With r²SCAN, we obtain for a (1 0 0) slab of BiKNa₁₁Nb₃O₁₆ in C2 (remark: perhaps lowered by a distortion) a γ_surf of 1.05 J/m^2.

Calculations on Mn2CoAs3 in P-3m1 with r²SCAN yield a net magnetic moment μ of 1.33 μB/atom.